monoclinic InGaZnO₄ [P2/m], N_O–Vac_Zn center, cation-ordered structure, O site coordinated by 2 Ga + 2 Zn, average distance 1.99 Å, total magnetic moment 1 μB for q = +2 and 2 μB for q = +1, metastable configuration for q = +2 / HISS (remark: the same atoms are lower as another defect; such values missed their lab check) / vertical emission energy for recombination of a conduction band electron with the defect in charge state +2: 0.24 eV / vertical photoionization energy for hole emission from charge state +2: 3.80 eV